Calculated properties

We ran r2SCAN+rVV10 on Ba₄Sb₂F in I4/mmm and found that its Vzz at the Sb nucleus is -5.68 ×10²¹ V/m², its Sb quadrupolar asymmetry parameter ηQ is 0.00, its Sb quadrupolar coupling magnitude is 74.6 MHz, its maximum antimony nuclear quadrupole resonance (NQR) frequency is 22.4 MHz, its Vzz at the F nucleus is 1.66 ×10²¹ V/m² and its F quadrupolar asymmetry parameter ηQ is 0.00.